Simulation summary

At the PET-OMat-S (machine-learned potential) level, MnFe3PtPd (Pmm2) shows a min. optical phonon freq. at Γ (imag. as negative) of 78.00 cm⁻¹.
According to Stillinger-Weber (force field), HgZn5S4Te2 (R3) has a min. optical phonon freq. at Γ (imag. as negative) of 73.08 cm⁻¹.
According to r²SCAN, Co6CdCu2Si3 (Cmmm) has a min. optical phonon freq. at Γ (imag. as negative) of 131.9 cm⁻¹.
According to PBEsol, Hf3Sc3Ru4Ir2 (P4/mmm) has a min. optical phonon freq. at Γ (imag. as negative) of 82.85 cm⁻¹.